Calculated properties

tetragonal V<sub>4</sub>GaGe (space group P4/mmm, No. 123), +1% biaxial strain parallel to (001)
functional: SevenNet-l3i5 (machine-learned potential)
remark: without LO-TO splitting
highest phonon wavenumber at q = 0 (without LO–TO splitting): 299 cm-1

TaSiC2 (space group Pmn21)
functional: DFT (r2SCAN)
density: 7.966 g/cm^3
⟨d<sub>NN</sub>⟩: 1.935 Å
lattice constant a: 3.189 Å
b-axis length: 6.790 Å
c-axis length: 4.487 Å
average distance from the Ta site to its 4 nearest neighbors: 2.096 Å

trigonal AlGeP (space group P3m1, No. 156)
functional: hybrid DFT (HSE06)
calculated smallest valence-to-conduction band gap at the same k-point: 1.757 eV

tetragonal Al<sub>3</sub>P<sub>2</sub>Sb (space group I-4m2, No. 119), -2% biaxial strain parallel to (001)
functional: HSEsol
calculated energy band gap: 1.22 eV